According to PBE, ThCr2Si2-type BaRu2As2 has a lowest Γ-point phonon frequency excluding acoustic modes (imaginary reported as negative) of 73.49 cm⁻¹.
At the PBEsol level, gallium(III) phosphide (GaP) (R-3m, No. 166) (+0.5% isotropic strain within the (11-20) plane) shows a lowest Γ-point phonon frequency excluding acoustic modes (imaginary reported as negative) of 70.29 cm⁻¹.
According to PET-OMat-S (machine-learned potential), strontium zinc phosphide (Sr2ZnP2) (Ibam, No. 72) has a lowest Γ-point phonon frequency excluding acoustic modes (imaginary reported as negative) of 76.17 cm⁻¹.
According to PBEsol+D3(BJ), Al2NP (P3m1) (+2% biaxial strain in the (0001) plane) has a lowest Γ-point phonon frequency excluding acoustic modes (imaginary reported as negative) of 140.9 cm⁻¹.
According to PBEsol, D022 niobium trialuminide (applied [110]–[001] shear of +1.5%) has a lowest Γ-point phonon frequency excluding acoustic modes (imaginary reported as negative) of 173.9 cm⁻¹.
At the PBEsol level, natrite (soda ash) shows a lowest Γ-point phonon frequency excluding acoustic modes (imaginary reported as negative) of -72.32 cm⁻¹, a mean clamped-ion dielectric constant of 2.377 and a long-wavelength refractive index n_∞ averaged over polarisation directions of 1.542. Experimentally, Na2CO3 (C2/m) has a refractive index of 1.535 (powder).
According to LDA, WMoS2Te2 (P-6m2, No. 187) (pressure: 6 GPa) has a lowest Γ-point phonon frequency excluding acoustic modes (imaginary reported as negative) of 44.56 cm⁻¹.
At the MACE-MPA-0 (machine-learned potential) level, Mo2Ru3Ag3 intermetallic (Amm2, No. 38) shows a lowest Γ-point phonon frequency excluding acoustic modes (imaginary reported as negative) of 31.23 cm⁻¹.
According to MACE-MPA-0 (machine-learned potential), YScBN3 (Pm) (remark: doubtful: it relaxed to a cell whose proportions differ from the given one's by over 8%) has a lowest Γ-point phonon frequency excluding acoustic modes (imaginary reported as negative) of -410.8 cm⁻¹.
At the LDA level, chromium disilicide (CrSi2) (P6422, No. 181) (-1.5% isotropic strain within the (0001) plane) shows a lowest Γ-point phonon frequency excluding acoustic modes (imaginary reported as negative) of 214.8 cm⁻¹.
At the PET-OMat-S (machine-learned potential) level, ScBN2 (P3m1, No. 156) shows a lowest Γ-point phonon frequency excluding acoustic modes (imaginary reported as negative) of -59.76 cm⁻¹.
According to PBE+D3(BJ), indium gallium telluride (InGaTe2) (P63mc, No. 186) has a lowest Γ-point phonon frequency excluding acoustic modes (imaginary reported as negative) of 18.09 cm⁻¹.
According to PBE, SnCO4 (I-4, No. 82) (-1.2% isotropic strain within the (001) plane) has a lowest Γ-point phonon frequency excluding acoustic modes (imaginary reported as negative) of 145.5 cm⁻¹, a mean clamped-ion dielectric constant of 3.451, a long-wavelength refractive index n_∞ averaged over polarisation directions of 1.858 and a birefringence n_∥ − n_⊥ relative to the optic axis of 0.029.
According to PBE+D3(BJ), LiCu2SbI6 (P4/m, No. 83) has a lowest Γ-point phonon frequency excluding acoustic modes (imaginary reported as negative) of -97.07 cm⁻¹.
At the MACE-MPA-0 (machine-learned potential) level, iridium nickel silicide (Ir3NiSi8) (Pmmm, No. 47) shows a lowest Γ-point phonon frequency excluding acoustic modes (imaginary reported as negative) of 61.17 cm⁻¹.
At the PBEsol level, LaCuOS (P4/nmm) shows a lowest Γ-point phonon frequency excluding acoustic modes (imaginary reported as negative) of 69.65 cm⁻¹, a mean clamped-ion dielectric constant of 7.652 and a long-wavelength refractive index n_∞ averaged over polarisation directions of 2.766.
At the PBE level, InAlAsSb (R3m, No. 160) (uniaxial [0001] strain of -0.5%) shows a lowest Γ-point phonon frequency excluding acoustic modes (imaginary reported as negative) of 45.12 cm⁻¹.
At the PBE level, w-boron nitride (+2% isotropic strain within the (0001) plane) shows a lowest Γ-point phonon frequency excluding acoustic modes (imaginary reported as negative) of 471.1 cm⁻¹ and a mean clamped-ion dielectric constant of 4.588. Experimentally, unstrained BN (cubic) has an electronic permittivity of 4.5 (polycrystal, 298 K, hot-pressed compact of crystallites, infrared reflectivity oscillator analysis).
At the PBE+D3(BJ) level, CdHgS2 (P-4m2) (+4.5% shear strain between [110] and [001]) shows a lowest Γ-point phonon frequency excluding acoustic modes (imaginary reported as negative) of 30.09 cm⁻¹.
At the PBEsol level, h-magnesia (P63/mmc, No. 194) shows a lowest Γ-point phonon frequency excluding acoustic modes (imaginary reported as negative) of 288.3 cm⁻¹, a mean clamped-ion dielectric constant of 3.054, a long-wavelength refractive index n_∞ averaged over polarisation directions of 1.748 and a birefringence n_∥ − n_⊥ relative to the optic axis of 0.009. In the lab, MgO (Fm-3m) shows an electronic permittivity of 2.95 (square of refractive index) and a refractive index of 1.736 (visible spectrum).
According to PBE, Cd5Sn intermetallic (R32, No. 155) has a lowest Γ-point phonon frequency excluding acoustic modes (imaginary reported as negative) of 25.89 cm⁻¹.
At the PET-MAD-S 1.6 (machine-learned potential) level, In5PS4Cl2 (Amm2, No. 38) shows a lowest Γ-point phonon frequency excluding acoustic modes (imaginary reported as negative) of -50.43 cm⁻¹.
According to SevenNet-0 (machine-learned potential), tin silicide (SnSi9) (I-4, No. 82) has a lowest Γ-point phonon frequency excluding acoustic modes (imaginary reported as negative) of 114.5 cm⁻¹.
According to SevenNet-0 (machine-learned potential), ZrGe2SiTe8 (C2/m, No. 12) (remark: doubtful: it relaxed to a cell whose proportions differ from the given one's by over 8%) has a lowest Γ-point phonon frequency excluding acoustic modes (imaginary reported as negative) of -43.82 cm⁻¹.
At the PBEsol level, wurtzite aluminum antimonide (P63mc, No. 186) (-1.5% isotropic strain within the (10-10) plane) shows a lowest Γ-point phonon frequency excluding acoustic modes (imaginary reported as negative) of 39.32 cm⁻¹.
At the MACE-MPA-0 (machine-learned potential) level, scandium iron bismuth oxide (Sc2FeBiO6) (R3, No. 146) shows a lowest Γ-point phonon frequency excluding acoustic modes (imaginary reported as negative) of 113.5 cm⁻¹.
At the PBE level, SnPb2S3 (Immm) (+3% biaxial strain in the (001) plane) shows a lowest Γ-point phonon frequency excluding acoustic modes (imaginary reported as negative) of -102.9 cm⁻¹.
According to LDA, sodium copper sulfide (NaCuS) (P4/nmm, No. 129) has a lowest Γ-point phonon frequency excluding acoustic modes (imaginary reported as negative) of 95.87 cm⁻¹.
According to PBE, PbLi6Sc (R-3m) has a lowest Γ-point phonon frequency excluding acoustic modes (imaginary reported as negative) of 34.30 cm⁻¹.
At the PBEsol level, scandium aluminum nitride (ScAl2N3) (P3m1, No. 156) shows a lowest Γ-point phonon frequency excluding acoustic modes (imaginary reported as negative) of 118.1 cm⁻¹.
At the PET-OMAD-S (machine-learned potential) level, bismuth indium sulfide (BiInS3) (R3c, No. 161) shows a lowest Γ-point phonon frequency excluding acoustic modes (imaginary reported as negative) of 49.85 cm⁻¹.
According to PBE, rhombohedral perovskite cesium germanium trichloride (-1.5% isotropic strain within the (0001) plane) has a lowest Γ-point phonon frequency excluding acoustic modes (imaginary reported as negative) of 26.96 cm⁻¹.